First-principles data

substitutional cerium at the Hf site in the 180° polarization domain wall lying on (100) in Pca2_1 Hf0.5Zr0.5O2, with the tetragonal pattern reversed and the polar layers in register, cations ordered in planes that alternate along c, charge 0, defect at (0, 0, 0) of the non-polar parent's cell, one defect per 51 Å² of wall, wall moving with oxygen crossing the cation plane by HSE06 on r2SCAN+rVV10 geometries (remark: not checked against measurements; the wall slides freely from some places) -> maximum cumulative energy rise as the domain wall passes the defect, easier direction 0.352 eV, overall migration barrier of the domain wall past the defect in the harder direction 0.399 eV
a vacancy of Al paired with O in place of N at the 180° domain wall on (21-30) in wurtzite AlN, an IDB* with a kink every 2½ cells, whose step moves those kinks, charge -2, defect at (0.333, 0.667, 0) and (0.333, 0.667, -0.5) of the non-polar parent's cell, one defect per 82 Å² of wall by HSE06 on r2SCAN+rVV10 geometries (remark: not checked against measurements; the defect partly reverses its neighbours; a well on the path isn't counted; uncorrected for its images' field, which can attract the wall) -> maximum cumulative energy rise as the domain wall passes the defect, easier direction 1.413 eV, overall migration barrier of the domain wall past the defect in the harder direction 2.128 eV
gadolinium substituted for hafnium at the head-to-tail 90° domain wall on the (011) plane of HfO2 (space group Pca2_1), twin law (a,c,b) exchanging the b and c axes, defect in the -1 charge state at (0.5, 0.5, 0) of the nonpolar parent structure, one every 74 Å² of wall, wall migration path keeping each O in its own cation tetrahedron by HSE06 on r2SCAN+rVV10 geometries (remark: not checked against measurements; the periodic cell distorts the wall's potential step; the wall slides freely from some places; uncorrected for its images' field, which can attract the wall) -> maximum cumulative energy rise as the domain wall passes the defect, easier direction 0.237 eV, overall migration barrier of the domain wall past the defect in the harder direction 0.272 eV
substitutional aluminum at the Hf site in the 180° polarization domain wall lying on (010) in Pca2_1 Hf0.5Zr0.5O2, with the tetragonal pattern kept and the polar layers in register, cations ordered in planes that alternate along c, at +1% biaxial strain across the polar axis, charge -1, defect at (0, 0, 0) of the non-polar parent's cell, one defect per 53 Å² of wall, wall moving with oxygen staying in its cation tetrahedron by HSE06 on r2SCAN+rVV10 geometries (remark: not checked against measurements; the wall slides freely from some places; uncorrected for its images' field, which can attract the wall) -> maximum cumulative energy rise as the domain wall passes the defect, easier direction 0.608 eV, overall migration barrier of the domain wall past the defect in the harder direction 0.610 eV
O vacancy at the 180° domain wall on (100) in polar orthorhombic (Pca2₁) ZrO2, with the tetragonal pattern reversed and the polar layers in register, charge 0, defect at (0.25, 0.75, 0.25) of the non-polar parent's cell, 3-fold O site, one defect per 51 Å² of wall, wall moving with oxygen crossing the cation plane by HSE06 on r2SCAN+rVV10 geometries (remark: not checked against measurements; the wall slides freely from some places) -> maximum cumulative energy rise as the domain wall passes the defect, easier direction 0.442 eV, overall migration barrier of the domain wall past the defect in the harder direction 0.478 eV
Al_Hf–V_O pair at the 180° domain wall lying in the (010) plane of the polar o-phase (Pca2₁) of HfO2, defect complex of charge +1 at (0, 0, 0) and (0.25, -0.25, 0.25) in the paraelectric parent cell, 3-coordinated O site, one per 53 Å² of wall, tetragonal pattern unreversed, polar layers unshifted, oxygen staying within its cation tetrahedron as the wall advances by HSE06 on r2SCAN+rVV10 geometries (remark: not checked against measurements; the defect partly reverses its neighbours; the wall slides freely from some places; only estimated from the clean wall's barrier; uncorrected for its images' field, which can attract the wall) -> maximum cumulative energy rise as the domain wall passes the defect, easier direction 0.653 eV, overall migration barrier of the domain wall past the defect in the harder direction 1.260 eV
substitutional nitrogen at the O site in the 180° polarization domain wall lying on (010) in Pca2_1 Hf0.5Zr0.5O2, with the tetragonal pattern kept and the polar layers in register, cations ordered in planes that alternate along c, at +1% biaxial strain across the polar axis, charge -1, defect at (0.25, 0.75, 0.25) of the non-polar parent's cell, 3-fold O site, one defect per 53 Å² of wall, wall moving with oxygen staying in its cation tetrahedron by r2SCAN on r2SCAN+rVV10 geometries (remark: not checked against measurements; the wall slides freely from some places; uncorrected for its images' field, which can attract the wall) -> maximum cumulative energy rise as the domain wall passes the defect, easier direction 0.351 eV, overall migration barrier of the domain wall past the defect in the harder direction 0.365 eV
Mg in place of Ga paired with O in place of N at the 180° domain wall on (21-30) in wurtzite GaN, an IDB* with a kink every 2½ cells, whose step moves those kinks, charge 0, defect at (0.333, 0.667, 0) and (-0.333, 0.333, 0) of the non-polar parent's cell, one defect per 87 Å² of wall by PBEsol on r2SCAN+rVV10 geometries (remark: not checked against measurements) -> maximum cumulative energy rise as the domain wall passes the defect, easier direction 1.358 eV, overall migration barrier of the domain wall past the defect in the harder direction 1.392 eV, energy barrier for moving the defect-free domain wall over the same wall area 1.095 eV
scandium replacing gallium paired with oxygen replacing nitrogen at the 180-degree domain wall on (21-30) in wurtzite GaN, kinked IDB*, kink spacing 2½ cells, migrating by kink motion, charge state +1, defect at fractional coordinates (0.333, 0.667, 0) and (-0.333, 0.333, 0) of the nonpolar parent cell, one defect per 87 Å² of wall by r2SCAN+rVV10 (remark: not checked against measurements; uncorrected for its images' field, which can attract the wall) -> maximum cumulative energy rise as the domain wall passes the defect, easier direction 1.442 eV, overall migration barrier of the domain wall past the defect in the harder direction 1.467 eV
Ti-site Mn dopant–oxygen vacancy complex at the 180° (100) domain wall in tetragonal PbTiO3, pseudomorphic to SrTiO3 in a and b, two-site defect carrying charge 0 at (0.5, 0.5, 0.5) and (0.5, 0.5, 0) in the high-symmetry nonpolar cell, 1 per 65 Å² of DW, motion in the flat-wall approximation by r2SCAN on r2SCAN+rVV10 geometries (remark: not checked against measurements; the defect partly reverses its neighbours; the wall slides freely from some places) -> maximum cumulative energy rise as the domain wall passes the defect, easier direction 0.426 eV, overall migration barrier of the domain wall past the defect in the harder direction 0.667 eV
O vacancy at the 180° domain wall on (010) in polar orthorhombic (Pca2₁) Hf0.5Zr0.5O2, with the tetragonal pattern kept and the polar layers in register, cations ordered in planes that alternate along c, at +1% biaxial strain across the polar axis, charge +2, defect at (0.25, 0.75, 0.25) of the non-polar parent's cell, 3-fold O site, one defect per 53 Å² of wall, wall moving with oxygen staying in its cation tetrahedron by HSE06 on r2SCAN+rVV10 geometries (remark: not checked against measurements; the periodic cell distorts the wall's potential step; the wall slides freely from some places; uncorrected for its images' field, which can attract the wall) -> maximum cumulative energy rise as the domain wall passes the defect, easier direction 0.657 eV, overall migration barrier of the domain wall past the defect in the harder direction 0.669 eV
Y_Hf–V_O pair at the 180° domain wall lying in the (100) plane of the polar o-phase (Pca2₁) of HfO2, defect complex of charge +1 at (0, 0, 0) and (0.25, -0.25, -0.25) in the paraelectric parent cell, 3-coordinated O site, one per 51 Å² of wall, tetragonal pattern unreversed, polar layers unshifted, oxygen staying within its cation tetrahedron as the wall advances by PBEsol on r2SCAN+rVV10 geometries (remark: not checked against measurements; the wall slides freely from some places; the fixed cell favours places midway through a step; depends on the cell's width; uncorrected for its images' field, which can attract the wall) -> maximum cumulative energy rise as the domain wall passes the defect, easier direction 0.734 eV, overall migration barrier of the domain wall past the defect in the harder direction 0.957 eV
substitutional lanthanum at the Hf site in the 180° polarization domain wall lying on (010) in Pca2_1 Hf0.5Zr0.5O2, wall propagation with O ions staying in their original cation tetrahedra, tetragonal pattern conserved, in-register polar layers, layer-by-layer cation alternation along the c axis, defect in charge state -1 at (0, 0, 0) of the nonpolar parent phase's cell, 1 defect per 53 Å² of domain wall by PBEsol on r2SCAN+rVV10 geometries (remark: not checked against measurements; the wall slides freely from some places; a well on the path isn't counted; uncorrected for its images' field, which can attract the wall) -> maximum cumulative energy rise as the domain wall passes the defect, easier direction 0.327 eV, overall migration barrier of the domain wall past the defect in the harder direction 0.514 eV
La_Zr–V_O pair at the 180° domain wall lying in the (100) plane of the polar o-phase (Pca2₁) of ZrO2, with the tetragonal pattern reversed and the polar layers in register, charge +1, defect at (0, 0, 0) and (0.25, -0.25, -0.25) of the non-polar parent's cell, 3-fold O site, one defect per 51 Å² of wall, wall moving with oxygen crossing the cation plane by HSE06 on r2SCAN+rVV10 geometries (remark: not checked against measurements; the wall slides freely from some places; uncorrected for its images' field, which can attract the wall) -> maximum cumulative energy rise as the domain wall passes the defect, easier direction 1.072 eV, overall migration barrier of the domain wall past the defect in the harder direction 1.289 eV
wurtzite AlN with Sc on an Al site paired with a vacant N site at the 180° domain wall on (10-10), zigzag IDB*, defect charge +1 e, positions (0.333, 0.667, 0) and (-0.333, 0.333, 0) in fractions of the non-polar parent unit cell, 1 defect/185 Å² of domain wall, wall constrained to stay flat while moving by LDA on r2SCAN+rVV10 geometries (remark: not checked against measurements; the path didn't fully converge; uncorrected for its images' field, which can attract the wall) -> maximum cumulative energy rise as the domain wall passes the defect, easier direction 6.132 eV, overall migration barrier of the domain wall past the defect in the harder direction 6.139 eV
Mg_Al–Hf_Al complex at a (21-30)-oriented 180° domain wall in wurtzite-phase AlN, kinked IDB*, kink spacing 2½ cells, migrating by kink motion, charge state 0, defect at fractional coordinates (0.333, 0.667, 0) and (-0.667, -0.333, 0) of the nonpolar parent cell, one defect per 82 Å² of wall by LDA on r2SCAN+rVV10 geometries (remark: not checked against measurements) -> maximum cumulative energy rise as the domain wall passes the defect, easier direction 1.087 eV, overall migration barrier of the domain wall past the defect in the harder direction 1.152 eV, energy barrier for moving the defect-free domain wall over the same wall area 0.976 eV